1. trigonal Te (P3_121), (0001)-oriented surface, slab thickness = 6.0 Å: HSE06 theoretical band gap 0.53 eV; vs measured: bulk Te (hexagonal, P3121): band gap 0.32 eV (electrical conductivity)
2. orthorhombic ordered Ge0.75Si0.25 (Pmm2), (010)-oriented surface, d_slab = 13.0 Å, hydrogen termination: r2SCAN ionization energy 4.37 eV
3. monoclinic RuCaSr2O6 (P2_1/c), ruthenium-site bismuth (Bi_Ru), sublattice concentration 1/4: PBEsol+DMFT largest lasting moment of a d shell in the paramagnet 1.769 μB, largest instantaneous moment of a d shell 2.257 μB
4. monoclinic Sn5Te6 (C2/m): r2SCAN density of states within about 0.4 eV of the Fermi level 0.478 states/eV per atom